Calculated properties

Na2Li2TaNb3O12 (space group R3) by MACE-MPA-0 (machine-learned potential) => elastic constant C44 38.30 GPa, highest zone-centre vibration of the computed cell 886.2 cm⁻¹, Poisson's ratio (Hill average) 0.273, longitudinal speed of sound in a polycrystal 5.550 km/s, transverse speed of sound in a polycrystal 3.101 km/s, elastic Debye temperature 450.0 K
Ni6Cd2HgPb3 (space group #187) by PET-OMat-S (machine-learned potential) => elastic constant C44 30.83 GPa, highest zone-centre vibration of the computed cell 221.3 cm⁻¹, energy of mixing from Ni2CdPb and Ni2HgPb in the P-6m2 structure 0.390 meV/atom
AuCuSn2 (space group #164) by PET-OMAD-S (machine-learned potential) => elastic constant C44 36.44 GPa
Bi3AsAl4O12 (space group #160) by MACE-MPA-0 (machine-learned potential) => elastic constant C44 20.07 GPa, highest zone-centre vibration of the computed cell 682.5 cm⁻¹, energy of mixing from BiAlO3 and AsAlO3 in the R3m structure 5.927 meV/atom, Poisson's ratio (Hill average) 0.353, longitudinal speed of sound in a polycrystal 4.756 km/s, transverse speed of sound in a polycrystal 2.265 km/s
CdHgZn3S5 (space group #160) by Stillinger-Weber (force field) => elastic constant C44 24.92 GPa
HfZr4N5 (space group #166) by PET-MAD-S 1.6 (machine-learned potential) => elastic constant C44 168.6 GPa, Poisson's ratio (Hill average) 0.241
H2ZnO2 (space group P-3m1) by MACE-MPA-0+D3(BJ) (machine-learned potential) => elastic constant C44 32.46 GPa, Poisson's ratio (Hill average) 0.289
Nb3W2Mo (space group #156) by MACE-MPA-0 (machine-learned potential) => elastic constant C44 111.8 GPa, Poisson's ratio (Hill average) 0.365, longitudinal speed of sound in a polycrystal 5.574 km/s, transverse speed of sound in a polycrystal 2.569 km/s, elastic Debye temperature 335.5 K
MgLaTl (space group #189) by PET-OMat-S (machine-learned potential) => elastic constant C44 40.06 GPa
TaNbN (space group #156) by PET-OMAD-S (machine-learned potential) => elastic constant C44 75.19 GPa, Poisson's ratio (Hill average) 0.339, longitudinal speed of sound in a polycrystal 5.497 km/s, transverse speed of sound in a polycrystal 2.714 km/s, elastic Debye temperature 383.5 K
Y3Ag3Pb2Si (space group #189) by PET-MAD-S 1.6 (machine-learned potential) => elastic constant C44 51.04 GPa, highest zone-centre vibration of the computed cell 234.9 cm⁻¹, energy of mixing from YAgPb and YAgSi in the P-62m structure 29.61 meV/atom, Poisson's ratio (Hill average) 0.271, longitudinal speed of sound in a polycrystal 4.001 km/s, transverse speed of sound in a polycrystal 2.244 km/s
lithium bismuthate (space group #148) by LDA => elastic constant C44 20.24 GPa, highest zone-centre vibration of the computed cell 546.9 cm⁻¹, Poisson's ratio (Hill average) 0.323, longitudinal speed of sound in a polycrystal 4.101 km/s, transverse speed of sound in a polycrystal 2.099 km/s, elastic Debye temperature 305.7 K
NaBiAsBr (space group #160) by SevenNet-0+D3(BJ) (machine-learned potential) => elastic constant C44 9.99 GPa, Poisson's ratio (Hill average) 0.330
β-anhydrous magnesium chloride by vdW-DF-cx => elastic constant C44 6.36 GPa, Poisson's ratio (Hill average) 0.227
MgZn2S2Se (space group #119) by PET-OMat-S (machine-learned potential) => elastic constant C44 34.82 GPa
TaVRu2 (space group #123) by PET-MAD-S 1.6 (machine-learned potential) => elastic constant C44 47.14 GPa, Poisson's ratio (Hill average) 0.360, longitudinal speed of sound in a polycrystal 4.800 km/s, transverse speed of sound in a polycrystal 2.247 km/s, elastic Debye temperature 307.9 K
TlGaTe2 (space group I4/mcm) by GGA-PBE => elastic constant C44 11.76 GPa, Poisson's ratio (Hill average) 0.269, longitudinal speed of sound in a polycrystal 2.326 km/s, transverse speed of sound in a polycrystal 1.308 km/s, elastic Debye temperature 136.3 K; vs experimental value: Debye temperature = 155 K (TlSe type)
InAlO3 (space group #155) by SevenNet-0 (machine-learned potential) => elastic constant C44 68.56 GPa, Poisson's ratio (Hill average) 0.317, longitudinal speed of sound in a polycrystal 6.948 km/s, transverse speed of sound in a polycrystal 3.595 km/s, elastic Debye temperature 540.2 K
Y2Sc2Si3 (space group P-6m2) by r²SCAN => elastic constant C44 29.68 GPa
Fe2CoNi (space group P4/mmm) by EAM (force field) => elastic constant C44 97.09 GPa, Poisson's ratio (Hill average) 0.351, longitudinal speed of sound in a polycrystal 4.915 km/s, transverse speed of sound in a polycrystal 2.354 km/s, elastic Debye temperature 350.5 K
Al2InGaO6 (space group R3) by MACE-MPA-0 (machine-learned potential) => elastic constant C44 89.41 GPa, highest zone-centre vibration of the computed cell 671.5 cm⁻¹, energy of mixing from In3GaO6 and Al3GaO6 in the R3 structure 35.96 meV/atom, Poisson's ratio (Hill average) 0.281, longitudinal speed of sound in a polycrystal 7.617 km/s, transverse speed of sound in a polycrystal 4.203 km/s
Li4Cl3Br (space group #166) by PET-OMat-S (machine-learned potential) => elastic constant C44 17.07 GPa, Poisson's ratio (Hill average) 0.237, longitudinal speed of sound in a polycrystal 4.694 km/s, transverse speed of sound in a polycrystal 2.756 km/s, elastic Debye temperature 347.2 K
Ti5CN4 (space group #87) by MACE-MPA-0 (machine-learned potential) => elastic constant C44 179.3 GPa
RhCo2 (space group #187) by MACE-MPA-0 (machine-learned potential) => elastic constant C44 85.47 GPa, Poisson's ratio (Hill average) 0.290
CoNiAl (space group #156) by EAM (force field) => elastic constant C44 65.02 GPa, Poisson's ratio (Hill average) 0.334, longitudinal speed of sound in a polycrystal 6.393 km/s, transverse speed of sound in a polycrystal 3.189 km/s, elastic Debye temperature 468.9 K
Hf2Ti2VN5 (space group I4mm) by SevenNet-0 (machine-learned potential) => elastic constant C44 66.54 GPa, Poisson's ratio (Hill average) 0.334
Cd6SSe3Te2 (space group #156) by MACE-MPA-0 (machine-learned potential) => elastic constant C44 11.52 GPa, Poisson's ratio (Hill average) 0.343
barium iron tantalate (space group #123) by PET-OMat-S (machine-learned potential) => elastic constant C44 96.52 GPa, Poisson's ratio (Hill average) 0.235
GeLuScTiO6 (space group #146) by MACE-MPA-0 (machine-learned potential) => elastic constant C44 59.43 GPa, highest zone-centre vibration of the computed cell 635.0 cm⁻¹, energy of mixing from GeSc2TiO6 and GeLu2TiO6 in the R3 structure -10.04 meV/atom
3R-silver indium oxide by GGA-PBE => elastic constant C44 12.34 GPa, Poisson's ratio (Hill average) 0.369
TaNbC (space group #157) by PET-MAD-S 1.6 (machine-learned potential) => elastic constant C44 118.9 GPa, highest zone-centre vibration of the computed cell 645.5 cm⁻¹, Poisson's ratio (Hill average) 0.308, longitudinal speed of sound in a polycrystal 5.781 km/s, transverse speed of sound in a polycrystal 3.045 km/s, elastic Debye temperature 421.8 K
LiCo3Fe3Si3Ge (space group R3m) by PET-OMat-S (machine-learned potential) => elastic constant C44 59.58 GPa, highest zone-centre vibration of the computed cell 514.6 cm⁻¹, energy of mixing from LiCo3Fe3Ge4 and LiCo3Fe3Si4 in the R3m structure 4.454 meV/atom, Poisson's ratio (Hill average) 0.299, longitudinal speed of sound in a polycrystal 6.492 km/s, transverse speed of sound in a polycrystal 3.476 km/s